Formula  Case  Method  Remark  Result
0.25 ML O(hcp)/Ru(0001)-(2×2)  surface Ru atom (bonded to H and 9 Ru, and to C of the adsorbate; 1.2 Å below the adsorbate-free surface's top heavy atom) beside the adsorbed product of the step Ru(EtCp)2 → C14H17Ru* + H* (Ru(EtCp)2 dissociates at a C-H bond of an ethyl's CH3), surface concentration Γ = 0.99 nm⁻²  PBEsol ΔSCF on r2SCAN+rVV10 geometries  its lab check passed, but had no case like this; the product may have lower forms  Ru 3d5/2 core-level binding energy relative to EF (calibrated against one experimental peak) 279.64 eV; ruthenium 3d5/2 core-electron binding energy shift (ΔCEBE) from the same level in the substrate -0.36 eV
bare (110) face of RuAl  surface Ru atom (bonded to H, 6 Al and 4 Ru; level with the adsorbate-free surface's top heavy atom; one of 2 alike) beside intact adsorbed ZrCp(NMe2)3, surface concentration Γ = 1.00 nm⁻²  r2SCAN ΔSCF on r2SCAN+rVV10 geometries  its lab check passed, but had no case like this; its calibration, in a metal, may not carry over  Ru 3d5/2 core-level binding energy relative to EF (calibrated against one experimental peak) 278.52 eV
bare TiN(100)  Ru atom (bonded to 6 C, and to N of the surface) of intact adsorbed (benzene)(1,3-cyclohexadiene)ruthenium, coverage 0.86 per nm²  RPBE ΔSCF on r2SCAN+rVV10 geometries  its lab check passed, but had no case like this; partly dissociated, with a bond stretched by over 18%; its calibration, in a metal, may not carry over; less sure for a transition metal in a compound  Ru 3d5/2 core-level binding energy relative to EF (calibrated against one experimental peak) 279.98 eV